- hydroxylated monoclinic HfO2 (-111) slab, 2.3 terminal OH and 2.3 bridging OH per nm², 4.6 OH per nm² replaced by Cl, 1.31 nm² cell: r²SCAN+rVV10 (remark: from a provisional projection) avg. ICOHP (Hf–O back bonds, intact), before modification, surface Hf binding 1 added Cl -4.22 eV, avg. ICOHP (Hf–O back bonds, intact), after modification, surface Hf bound to 1 added Cl -4.40 eV
- initially clean amorphous InGaZnO4 with 12.0 adsorbed H atoms per nm², 1.16 nm² cell: r²SCAN+rVV10 (remark: a rebuilt layer, which a real surface needn't reach; from a provisional projection; one patch of a glass that a learned potential made) avg. ICOHP (Ga–O back bonds, intact), before modification, surface Ga binding 1 added H -5.54 eV, avg. ICOHP (Ga–O back bonds, intact), after modification, surface Ga bound to 1 added H -5.59 eV